DFT results

formula  case  functional  remark  core-level Zr 3d5/2 binding-energy shift (relative to the substrate's own line) [eV]  initial-state part of the Zr 3d5/2 shift (relative to the substrate's own line) [eV]  final-state (screening) part of the Zr 3d5/2 shift (relative to the substrate's own line) [eV]
hydroxylated (-111) surface of monoclinic ZrO₂ with 4.5 bridging OH groups per nm²  Zr atom (in Br3Zr; bonded to 3 Br, and to 3 O of the surface) of the adsorbed product of the step O-H* + ZrBr4 → O-ZrBr3* + HBr, areal coverage of 0.75 per square nanometer  r²SCAN ΔSCF on r²SCAN+rVV10 geometries  its lab check passed, but had no case like this; the product may have lower forms; less sure for a transition metal in a compound  0.34  0.43  -0.09